{"formula": "Bi₂SSe₂", "sg": "Pnma", "xc": "r2SCAN+rVV10", "atomic volume [Å³ per atom]": 27.0}
{"formula": "ordered MnClBr₀.₅I₀.₅", "sg": "Cm", "case": "Br_I×, 24-atom cell, from the pure elements", "xc": "HSE06", "remark": "doubtful: it includes the strain energy of another functional's geometry", "defect formation enthalpy ΔH_f [eV]": -0.77}